Computed values

[r2SCAN] MnPt5 (Cmmm): ρ_calc = 18.89 g/cm^3, avg. NN distance rNN = 2.740 Å, length of lattice vector a = 3.905 Å, unit-cell parameter b = 11.84 Å, c-axis length = 3.918 Å, mean Pt-site bond distance (CN = 12) = 2.778 Å
[r2SCAN+rVV10] GeBi4STe6 (P-3m1): ρ_calc = 7.344 g/cm^3, avg. NN distance rNN = 3.021 Å, length of lattice vector a = 4.302 Å, mean Bi-site bond distance (CN = 6) = 3.088 Å
[r2SCAN+D3(BJ)] SnWS4 (R3m): ρ_calc = 5.914 g/cm^3, avg. NN distance rNN = 2.494 Å, length of lattice vector a = 3.367 Å, c-axis length = 36.97 Å, mean W-site bond distance (CN = 6) = 2.455 Å
[rVV10] Cu2Si2S3O3 (Pmm2): ρ_calc = 3.275 g/cm^3, avg. NN distance rNN = 1.882 Å, length of lattice vector a = 3.175 Å, unit-cell parameter b = 10.53 Å, c-axis length = 4.969 Å, mean shortest distance from O to any other atom = 1.668 Å
[HSE06] ZnBaH2O2At2 (Cm): ρ_calc = 5.586 g/cm^3, avg. NN distance rNN = 1.755 Å, length of lattice vector a = 13.34 Å, unit-cell parameter b = 4.482 Å, c-axis length = 6.955 Å, lattice angle β of the conventional cell = 110.1 degrees
[rVV10] Na2RuI6 (R-3): ρ_calc = 4.862 g/cm^3, avg. NN distance rNN = 2.841 Å, length of lattice vector a = 7.580 Å, c-axis length = 18.71 Å, I-site bond distance averaged over the first neighbor shell = 2.755 Å
[r2SCAN] Ga4Al2Ca (I4/mmm): ρ_calc = 4.743 g/cm^3, avg. NN distance rNN = 2.749 Å, length of lattice vector a = 7.165 Å, c-axis length = 5.086 Å, mean Al-site bond distance (CN = 10) = 2.824 Å
[HSE06] GaTlMg2Li2O6 (C2): ρ_calc = 6.080 g/cm^3, avg. NN distance rNN = 2.052 Å, length of lattice vector a = 5.231 Å, unit-cell parameter b = 9.125 Å, c-axis length = 5.203 Å, lattice angle β of the conventional cell = 108.0 degrees